At the HSE level, Np2LaNa3Se6 in C2/m, monoclinic shows a calculated direct band gap of 1.93 eV.
At the HSE level, SrCa2Sc6O12 in P-3 shows a calculated direct band gap of 4.55 eV and a calculated energy gap including spin-orbit interaction of 4.54 eV.
At the HSE level, Na3YSc2Se6 in C2/m shows a calculated direct band gap of 2.97 eV, a calculated energy gap including spin-orbit interaction of 2.22 eV and a calculated lowest direct bandgap including spin-orbit interaction of 2.93 eV.
According to HSE, Zn2NaCsP2 in P-3m1, trigonal has a calculated direct band gap of 1.57 eV and a calculated energy gap including spin-orbit interaction of 1.32 eV.
According to HSE, RbK2OsO4 in I-4m2 has a calculated direct band gap of 1.76 eV.
According to r²SCAN+rVV10, Gd2H2BrCl3 in P3m1 has a calculated direct band gap of 3.58 eV.
According to r²SCAN, BiGaO3 in P21/c has a calculated direct band gap of 3.70 eV and a calculated energy gap including spin-orbit interaction of 3.34 eV.
At the HSE level, Ba2MnPaS5 in Cmc21 shows a calculated direct band gap of 1.63 eV.